DFT results

With r2SCAN, we obtain for VGa4 (#229) a formation energy of -0.10 eV/atom.

With RPA@r²SCAN, we obtain for BaCaTe2 (#123) a formation energy of -1.91 eV/atom.

Calculations on Sr4SbPBr2 (#11) with PBEsol yield a formation energy of -1.57 eV/atom.

Calculations on In4CO4 (#36) with PBEsol+D3(BJ) (remark: doubtful: it includes the strain energy of another functional's geometry) yield a formation energy of -0.91 eV/atom.

With r2SCAN, we obtain for CdZnS2 (#33) a formation energy of -0.89 eV/atom.

Calculations on IrCuAl (#74) with MACE-MPA-0 (machine-learned potential) yield a formation energy of -0.16 eV/atom.

Calculations on Ge2SnO4 (C2/m) with r2SCAN yield a formation energy of -1.49 eV/atom.

With PET-OMat-S (machine-learned potential), we obtain for Cd5Hg2Te7 (R3m) a formation energy of -0.37 eV/atom.

Calculations on PbCd2Te3 (#15) with PBEsol yield a formation energy of -0.29 eV/atom.

Calculations on LaAg2Pb2 (#139) with PBEsol yield a formation energy of -0.23 eV/atom.

With PET-OMat-S (machine-learned potential), we obtain for Na2In2S3Te (C2) a formation energy of -0.81 eV/atom.

With HSE06, we obtain for Cu3NbS4 (I-42m) a formation energy of -0.64 eV/atom.

With MACE-MPA-0 (machine-learned potential), we obtain for Y5CSe4 (#87) a formation energy of -1.58 eV/atom.

With r²SCAN+SOC, we obtain for Cu3Ti (#59) (remark: doubtful: it includes the strain energy of another functional's geometry) a formation energy of -0.10 eV/atom.

With PBEsol, we obtain for AgCrF5 (#71) (FM spin arrangement) a formation energy of -2.02 eV/atom.

Calculations on Hg3SeTe2 (#9) with vdW-DF3-opt2 (remark: doubtful: it includes the strain energy of another functional's geometry) yield a formation energy of -0.08 eV/atom.

Calculations on Li2US3 (C2/m) with rMS-RPBEl (remark: doubtful: it includes the strain energy of another functional's geometry) yield a formation energy of -1.29 eV/atom.

Calculations on Nb4Si2BC (P312) with OFR2 (remark: doubtful: it includes the strain energy of another functional's geometry) yield a formation energy of -0.62 eV/atom.

Calculations on InAlO2 (#8) with TM (remark: doubtful: it includes the strain energy of another functional's geometry) yield a formation energy of -1.98 eV/atom.

Calculations on BaLi2HfSe4 (#121) with LDA (remark: doubtful: it includes the strain energy of another functional's geometry) yield a formation energy of -1.54 eV/atom.

With PBEsol, we obtain for Sn2GeSe3 (C2/c) a formation energy of -0.37 eV/atom.

With r²SCAN+D3(BJ), we obtain for InGa4AlP6 (#25) (remark: doubtful: it includes the strain energy of another functional's geometry) a formation energy of -0.51 eV/atom.

Calculations on BaSrYNbO6 (#82) with LAK (remark: doubtful: it includes the strain energy of another functional's geometry) yield a formation energy of -3.45 eV/atom.

Calculations on MgTa2S4 (#58) with optB88-vdW (remark: doubtful: it includes the strain energy of another functional's geometry) yield a formation energy of -1.45 eV/atom.